The band of the antisymmetric N-H stretch of NH2 bonded to Ge (one mode per cell) at the reacting site after the step NH3(g) → NH2* + H* (at neighbouring atoms of two dimers in one row (bare Ge and bare Ge)) on clean, 2×1-reconstructed (001) face of silicon (2.4 nm² per periodic cell) was studied in DFT (PBEsol) (remark: the product may have lower forms), where its average length of the stretching bonds equals 1.025 angstrom.

Within DFT (PBEsol), the band of the Si-O stretch of OH bonded to Si (mixed with the motion of the slab's own bonds; 4 modes per cell) at the reacting site after the step B-O-H* + HfCl4 → B-O-HfCl3* + HCl (earlier: BCl3 binds at O-H and loses Cl as HCl, then H2O replaces the grafted group's Cl with OH, releasing HCl (twice)) on SiO2(101) (α-cristobalite, 4.9 single silanols/nm²) (1.6 nm² per periodic cell) (remark: the product may have lower forms) is found to have an average length of the stretching bonds of 1.631 angstrom.

Within r2SCAN+rVV10, the band of the symmetric Ru-C stretch of CH2 bonded to three Ru (one mode per cell) at the reacting site after the step Me* → CH2* + H* (earlier: Me is adsorbed alone) on bare ruthenium (0001) substrate (1.0 nm² per periodic cell) (remark: the product may have lower forms) is found to have an average length of the stretching bonds of 2.078 angstrom and an axial component of the bond's Cartesian interatomic force constant of 6.8 eV/Å².

Within r2SCAN+rVV10, the band of the symmetric N-H stretch of weakly hydrogen-bonded NH2 bonded to Si (one mode per cell) at the reacting site before the step N-HfCl(NH2)2* + NH3 → N-Hf(NH2)3* + HCl (earlier: HfCl4 binds at N-H and loses Cl as HCl, then NH3 replaces the grafted group's Cl with NH2, releasing HCl (twice)) on β-Si3N4(0001) with 6.0 NH2 and 6.0 NH per nm² (1.5 nm² cell) is found to have an average length of the stretching bonds of 1.012 angstrom, an axial component of the bond's Cartesian interatomic force constant of 41.5 eV/Å² and a H-bond length d(H···N) of 2.29 angstrom.

The band of the antisymmetric C-H stretch of CH3 bonded to Al and Mo (one mode per cell) at the reacting site after the step AlMe3 → AlMe2* + Me* on bare molybdenum (110) substrate (1.1 nm² per periodic cell) was studied in rev-vdW-DF2 (remark: the product may have lower forms), where its average length of the stretching bonds equals 1.104 angstrom.

The band of the Ru-C stretch of CH bonded to two C and Ru (mixed with the skeletal bend at CH bonded to two C and Ru; the lower in wavenumber of 2 such; one mode per cell) at the reacting site after the step Ru(chd)(CO)3 → Ru(chd)(CO)2* + CO (chd = 1,3-cyclohexadiene) on hydroxylated α-Al2O3(0001) surface with 15.3 bridging OH groups per nm² (1.4 nm² per periodic cell) was studied in r2SCAN+rVV10 (remark: the product may have lower forms), where its average length of the stretching bonds equals 2.205 angstrom, its axial component of the bond's Cartesian interatomic force constant equals 6.2 eV/Å² and its share of the assigned vibration in the band equals 55 %.

Within DFT (PBEsol), the band of the Ga-O stretch of OH bonded to Ga (one mode per cell) at the reacting site before the step O-H* + O-Si(SiCl3)Cl2* → (O)2Si(SiCl3)Cl* + HCl (earlier: Si2Cl6 binds at O-H and loses Cl as HCl; SiCl3 = trichlorosilyl) on amorphous InGaZnO4 slab bearing 6.9 OH per square nanometer of surface (1.2 nm² per periodic cell) (remark: one small patch, and a learned potential made the glass) is found to have an average length of the stretching bonds of 1.827 angstrom.

The band of the antisymmetric C-H stretch of CH2 bonded to C and Ir (one mode per cell) at the reacting site after the step ZnEt2 → ZnEt* + Et* on bare iridium (111) substrate (1.0 nm² per periodic cell) was studied in r2SCAN+rVV10 (remark: the product may have lower forms), where its average length of the stretching bonds equals 1.095 angstrom.

The band of the Ga-N stretch of N bonded to two C and Ga (mixed with the skeletal bend at N bonded to two C and Ga; the higher in wavenumber of 2 such; one mode per cell) at the reacting site after the step SiMe3(NMe2) → SiMe3* + NMe2* on bare GaAs(110) (1.4 nm² cell) was studied in rev-vdW-DF2 (remark: the product may have lower forms), where its average length of the stretching bonds equals 1.887 angstrom.

Within DFT (PBEsol), the band of the symmetric Zr-O stretch of OH bonded to Hf and two Zr (one mode per cell) at the reacting site after the step O-H* + HfCl4 → O-HfCl3* + HCl on hydroxylated monoclinic ZrO2(001), with 7.5 bridging OH per nm² (1.1 nm² cell) (remark: the product may have lower forms) is found to have an average length of the stretching bonds of 2.264 angstrom.